Simulation summary

Task: estimate the HSE06-D3(BJ)//r2SCAN+rVV10 with a ωB97M-V cluster correction result for the reaction O-Sn(NMe2)3* + H2 → O-SnH(NMe2)2* + HNMe2 (co-reactant's ligand exchange; following O-H* + Sn(NMe2)4 → O-Sn(NMe2)3* + HNMe2; the grafted Sn is bonded to one O of the surface) on α-cristobalite SiO₂(101) surface with 4.9 single silanol groups/nm² (1.63 nm² cell) (remark: r2SCAN+rVV10 missed its lab check on barriers).
Answer: E_act (adsorbed reactants → TS) 0.99 eV, transition-state energy relative to the separated reactants 0.88 eV, activation barrier for the reverse reaction, starting from the adsorbed products 1.46 eV and overall barrier height including desorption, max(E_j − E_i) over all states i and later states j 0.99 eV